formula & symmetry & case & theory & remark & result \\
\hline
cubic InP & F$\bar{4}$3m, No. 216 & (N$_{P}$ + H$_{i}$) complex, charge +1, atom: N with 1 H at 1.03 Å and 3 In at 2.25 Å, part of the defect & r²SCAN ΔSCF & such values missed their lab check; one k-point can split like atoms by about 0.3 eV & N 1s binding energy minus that of nitrogen substituting for phosphorus in charge state 0 0.93 eV; initial-state contribution to the N 1s core-level shift relative to substitutional N on the P site in charge state 0 0.31 eV; final-state relaxation contribution to the N 1s BE shift (reference: N on the P sublattice at charge 0) 0.62 eV \\
bare Ge(100), with buckled dimers (p(2×2)) & - & N atom (in C9H17N2Zr; bonded to 2 C and Zr, and to Ge of the surface) of the adsorbed product of the step ZrCp(NMe2)3 → Zr(C5H5)(NMe2)2* + NMe2*, coverage 0.78 per nm² & r²SCAN ΔSCF on r²SCAN+rVV10 geometries & not checked against measurements; the product may have lower forms & N 1s BE shift relative to the average over 3 N atoms with 2 C and one Zr neighbor in free ZrCp(NMe2)3 molecules 0.98 eV; initial-state part of the N 1s shift (relative to N bonded to 2 C and Zr in gaseous ZrCp(NMe2)3, a mean over 3 such atoms) 2.79 eV; final-state (screening) part of the N 1s shift (relative to N bonded to 2 C and Zr in gaseous ZrCp(NMe2)3, a mean over 3 such atoms) -1.81 eV \\
O(2×2)/Ru(0001) surface with hcp-site O at 1/4 ML coverage & - & N atom (bonded to H, and to 3 Ru of the surface) of intact adsorbed NH, 0.99 nm⁻² coverage & PBEsol ΔSCF on r²SCAN+rVV10 geometries & not checked against measurements & E$_{B}$(N 1s) + Φ(adsorbate-free surface) − E$_{B}$(N 1s of N bonded to 3 H in gas-phase NH$_{3}$) -2.51 eV \\
orthorhombic Hf$_{0.5}$Zr$_{0.5}$O$_{2}$ slab between the (111) surfaces of two TiN electrodes, with a further 5.6 O atoms per square nanometre & - & N atom (bonded to 5 Ti at 2.05 to 2.16 Å and 1 La at 2.42 Å; bonded to the added La; 1.1 Å into the electrode from the electrode's outer plane that the polarization points towards) at La on Ti's site (0.3 Å outside the electrode's outer plane that the polarization points towards) in a stack & r²SCAN ΔSCF & atoms' shifts narrowly missed their lab check; one small model of the interface; the oxide has a head-to-head domain wall & E$_{B}$(N 1s, with defect) − E$_{B}$(N 1s, same atom without defect) -0.54 eV \\
SiO$_{2}$ on polar Al$_{0.25}$Ga$_{0.75}$N surfaces & - & N atom (bonded to 1 Al at 1.79 Å and 3 Ga at 1.88 to 2.24 Å; 2.2 Å from the defect's centre; 1.5 Å into the Al0.25Ga0.75N from the interface at the metal face (0001) of Al0.25Ga0.75N) at a Ga dangling bond (backed by three N) (charge -1; 0.2 Å into the Al0.25Ga0.75N from the interface at the metal face (0001) of Al0.25Ga0.75N) in a stack & HSE06 ΔSCF & atoms' shifts narrowly missed their lab check; one small model of the interface & E$_{B}$(N 1s, with defect) − E$_{B}$(N 1s, same atom without defect) -1.30 eV \\
hydroxylated monoclinic ZrO2(001), with 7.5 bridging OH per nm² & - & N atom (in C8H26HfN4; bonded to 2 C and Hf; one of 2 alike) of reacted Hf(NMe2)4 (turned into C8H26HfN4 (with H2 from the slab, on O)), coverage 0.93 per nm² & HSE06 ΔSCF on r²SCAN+rVV10 geometries & not checked against measurements; other products may be lower & N 1s core-level shift with respect to N bound to 2 C and Hf in gas-phase Hf(NMe2)4 -0.31 eV \\
amorphous Ta$_{2}$O$_{5}$ with 4.7 OH groups/nm² & - & N atom (in C8H20N2OTa; bonded to 2 C and Ta) of the adsorbed product of the step O-Ta(NtBu)(NEt2)2* + H2O → O-Ta(NtBu)(NEt2)(OH)* + HNEt2 (earlier: Ta(NtBu)(NEt2)3 binds at O-H and loses NEt2 as HNEt2), 0.79 nm⁻² coverage & r²SCAN ΔSCF on r²SCAN+rVV10 geometries & not checked against measurements; one small patch, and a learned potential made the glass; the surface is metastable, as it has a lower form; the product may have lower forms & N 1s chemical shift referenced to N bonded to 2 C and Ta in gaseous tert-butylimidotris(diethylamido)tantalum 0.09 eV; initial-state part of the N 1s shift (relative to N bonded to 2 C and Ta in gaseous Ta(NtBu)(NEt2)3) 0.82 eV; final-state (screening) part of the N 1s shift (relative to N bonded to 2 C and Ta in gaseous Ta(NtBu)(NEt2)3) -0.73 eV \\
α-cristobalite SiO2(101) with 4.9 single silanols per nm² & - & N atom (in a molecule with no bond to the surface; bonded to 2 C and Si; accepting an H bond from O; one of 2 alike) of intact adsorbed SiH2(NMe2)2, coverage 0.61 per nm² & r²SCAN ΔSCF on r²SCAN+rVV10 geometries & not checked against measurements & core-level N 1s binding-energy shift (relative to N bonded to 2 C and Si in gaseous SiH2(NMe2)2) 0.70 eV; initial-state part of the N 1s shift (relative to N bonded to 2 C and Si in gaseous SiH2(NMe2)2) 1.47 eV; final-state (screening) part of the N 1s shift (relative to N bonded to 2 C and Si in gaseous SiH2(NMe2)2) -0.77 eV \\
Si$_{3}$N$_{4}$ on polar GaN surfaces & - & N atom (bonded to 3 Ga at 1.84 to 1.85 Å; 0.0 Å from the defect's centre; 0.9 Å into the GaN from the interface at the N face (000-1) of GaN) at an N dangling bond (backed by three Ga) (charge -1; 0.9 Å into the GaN from the interface at the N face (000-1) of GaN) in a stack & r²SCAN ΔSCF on HSE06 geometries & atoms' shifts narrowly missed their lab check; one small model of the interface & ΔBE(N 1s) vs. the interior average of defect-free GaN -1.57 eV \\
fluorinated ($\bar{1}$11) face of monoclinic-phase HfO$_{2}$ carrying 18.3 fluorine atoms per square nanometer & - & N atom (bonded to H and 2 C, and to Hf of the surface) of intact adsorbed HNMe2, 0.76 nm⁻² coverage & r²SCAN ΔSCF on r²SCAN+rVV10 geometries & not checked against measurements; the surface is metastable, as it has a lower form; a bond of the surface opens & N 1s core-level shift relative to N bonded to H and 2 C in gas-phase HNMe2 1.29 eV; initial-state part of the N 1s shift (relative to N bonded to H and 2 C in gaseous HNMe2) 3.00 eV; final-state (screening) part of the N 1s shift (relative to N bonded to H and 2 C in gaseous HNMe2) -1.71 eV \\
bare Cu2O(111) & - & N atom (bonded to O of the surface) of reacted NF3 (split into NO (with O from the slab, with no bond to the surface) and 3 × F (on Cu)), coverage 0.81 per nm² & r²SCAN ΔSCF on r²SCAN+rVV10 geometries & not checked against measurements; another termination may be more stable; the surface is metastable, as it has a lower form; includes a rearrangement of the slab; other products may be lower; less sure, as electrons probably drifted into a level that the hole pulls down; functionals disagree widely & N 1s core-level shift with respect to N bound to 3 F atoms in gaseous NF$_{3}$ -7.43 eV; core-hole screening part of the N 1s CLS relative to N coordinated to 3 F in an isolated NF$_{3}$ molecule -6.36 eV \\
clean Si(100)-p(2×2) with buckled dimers & - & N atom (bonded to 2 C and Ta; one of 3 alike) of intact adsorbed Ta(NMe2)5, 0.85 nm⁻² coverage & HSE06 ΔSCF on r²SCAN+rVV10 geometries & not checked against measurements; partly dissociated, with a bond stretched by over 18%; at best metastable, as a reacted form is lower; less sure, as electrons probably drifted into a level that the hole pulls down & N 1s core-level shift vs. N bonded to 2 C and Ta in gas-phase Ta(NMe2)5, averaged over 5 such atoms 2.02 eV \\
wurtzite AlN & P63mc & Ca on Al's site next to Ti on Al's site, charge 0, atom: N with 1 Ti at 1.85 Å, 2 Al at 1.87 Å and 1 Ca at 2.23 Å, 1.9 Å from the defect & HSE06 ΔSCF on r²SCAN geometries & such values missed their lab check & N 1s core-level shift (CLS) referenced to the ideal bulk crystal -0.26 eV \\
bare wurtzite ZnO(10-10) & - & N atom (in C6H18N3Sn; bonded to 2 C and Sn) of the adsorbed product of the step Sn(NMe2)4 → Sn(NMe2)3* + NMe2*, coverage 0.75 per nm² & r²SCAN ΔSCF on r²SCAN+rVV10 geometries & not checked against measurements; the product may have lower forms & N 1s BE shift vs. N bonded to 2 C and Sn in Sn(NMe2)4(g) 0.02 eV; initial-state contribution to the N 1s core-level shift relative to N bonded to 2 C and Sn in gas-phase Sn(NMe2)4 1.07 eV; final-state (screening) part of the N 1s shift relative to N bonded to 2 C and Sn in gaseous Sn(NMe2)4 -1.05 eV \\
SiO$_{2}$ on polar GaN surfaces & - & N atom (bonded to 1 Si at 1.77 Å and 3 Ga at 1.94 to 2.00 Å; bonded to the added Si; 1.5 Å into the GaN from the interface at the Ga face (0001) of GaN) at a Ga dangling bond (backed by three N) with Si in place of the Ga (charge +1; spin moment 1 μB; 0.8 Å into the GaN from the interface at the Ga face (0001) of GaN) in a stack & HSE06 ΔSCF & atoms' shifts narrowly missed their lab check; one small model of the interface; the mean of any spin-split line & E$_{B}$(N 1s, with defect) − E$_{B}$(N 1s, same atom without defect) 1.07 eV \\
hydroxylated anatase TiO2(001), with 4.7 terminal OH per nm² & - & N atom (in C6H18N3Zr; bonded to 2 C and Zr, and to Ti of the surface; one of 2 alike) of the adsorbed product of the step O-H* + Zr(NMe2)4 → O-Zr(NMe2)3* + HNMe2, coverage 0.78 per nm² & PBEsol ΔSCF on r²SCAN+rVV10 geometries & not checked against measurements; the real surface's full reconstruction is left out; the product may have lower forms & core-level shift (CLS) of N 1s relative to N with 2 C and one Zr as bonded neighbours in the isolated Zr(NMe2)4 molecule 0.54 eV \\
hydroxylated bixbyite In$_{2}$O$_{3}$(111) surface with 3.4 bridging OH groups per nm² & - & N atom (in C8H25HfN4; bonded to 2 C and Hf, and to In of the surface) of reacted Hf(NMe2)4 (turned into C8H25HfN4 (with H from the slab, on In and O)), 0.56 nm⁻² coverage & r²SCAN ΔSCF on r²SCAN+rVV10 geometries & not checked against measurements; other products may be lower & N 1s core-level shift with respect to N bound to 2 C and Hf in gas-phase Hf(NMe2)4 -0.87 eV; initial-state N 1s binding energy shift (vs. N bound to 2 C and Hf in gaseous TDMAH) 0.36 eV; N 1s BE shift, final-state part (ref. N bonded to 2 C and Hf in TDMAH gas) -1.23 eV \\
Al$_{2}$SiO$_{5}$/GaN(0001) stack & - & N atom (bonded to 1 Si at 1.79 Å and 3 Ga at 1.98 to 2.03 Å; bonded to the added Si; 1.5 Å into the GaN from the interface at the Ga face (0001) of GaN) at a Ga dangling bond (backed by three N) with Si in place of the Ga (charge +1; spin moment 1 μB; 1.0 Å into the GaN from the interface at the Ga face (0001) of GaN) in a stack & PBEsol ΔSCF on HSE06 geometries & atoms' shifts narrowly missed their lab check; one small model of the interface; the mean of any spin-split line & ΔBE(N 1s) vs. the interior average of defect-free GaN 1.04 eV \\
β-Si$_{3}$N$_{4}$(0001) (6.0 NH$_{2}$/nm², 6.0 NH/nm²) & - & N atom (in a molecule with no bond to the surface; bonded to 2 C and Hf; one of 3 alike) of intact adsorbed HfCp(NMe2)3, 0.67 nm⁻² coverage & HSE06 ΔSCF on r²SCAN+rVV10 geometries & not checked against measurements & N 1s CLS referenced to N bonded to 2 C and Hf in free CpHf(NMe2)3, average of 3 like atoms -0.67 eV \\
Si$_{3}$N$_{4}$ on polar Al$_{0.25}$Ga$_{0.75}$N surfaces & - & N atom (bonded to 1 H at 1.05 Å, 1 N at 1.52 Å and 2 Si at 1.92 to 1.96 Å; 1.5 Å from the defect's centre; 2.2 Å into the amorphous Si3N4 from the interface at the metal face (0001) of Al0.25Ga0.75N) at an N dangling bond (backed by two Si and one Ga) (charge +1; 1.4 Å into the amorphous Si3N4 from the interface at the metal face (0001) of Al0.25Ga0.75N) in a stack & r²SCAN ΔSCF on HSE06 geometries & atoms' shifts narrowly missed their lab check; one small model of the interface & E$_{B}$(N 1s, with defect) − E$_{B}$(N 1s, same atom without defect) 3.16 eV \\
bare GaAs(110) & - & N atom (in C6H14N; bonded to 2 C, and to Ga of the surface) of the adsorbed product of the step SiH3(NiPr2) → SiH3* + NiPr2*, coverage 0.74 per nm² & PBEsol ΔSCF on r²SCAN+rVV10 geometries & not checked against measurements; the product may have lower forms & N 1s core-level shift with respect to gaseous SiH$_{3}$(NiPr$_{2}$) (its N bound to 2 C and Si) -1.84 eV \\
clean, distorted cubic TaN(100) surface & - & N atom (bonded to 3 C, and to Ta of the surface) of intact adsorbed NMe3, 0.65 nm⁻² coverage & RPBE ΔSCF on r²SCAN+rVV10 geometries & not checked against measurements; the thin slab distorts; the surface is metastable, as it has a lower form; the slab is probably too thin, so it may be 0.4 eV off; the hole is probably overscreened in this small cell & core-level N 1s binding-energy shift (relative to N bonded to 3 C in gaseous NMe3, after adding the adsorbate-free surface's work function) -0.09 eV \\
monoclinic ZrO$_{2}$(010) slab contacted on both sides by TiN(001), with a surplus of 5.5 O atoms nm⁻² & - & N atom (bonded to 4 Ti at 1.91 to 2.35 Å and 1 La at 2.35 Å; bonded to the added La; 0.3 Å into the electrode from the electrode's outer plane) at La on Ti's site (0.6 Å outside the electrode's outer plane) in a stack & r²SCAN ΔSCF & atoms' shifts narrowly missed their lab check; one small model of the interface & E$_{B}$(N 1s, with defect) − E$_{B}$(N 1s, same atom without defect) -0.44 eV \\
adsorbate-free Cu(111) & - & N atom (bonded to 2 C and P; one of 3 alike) of intact adsorbed P(NMe2)3, 1.14 nm⁻² coverage & r²SCAN ΔSCF on r²SCAN+rVV10 geometries & not checked against measurements; the hole is probably overscreened in this small cell & core-level N 1s binding-energy shift (relative to N bonded to 2 C and P in gaseous P(NMe2)3, after adding the adsorbate-free surface's work function) 0.34 eV; final-state (screening) part of the N 1s shift (relative to N bonded to 2 C and P in gaseous P(NMe2)3, after adding the adsorbate-free surface's work function) -1.73 eV \\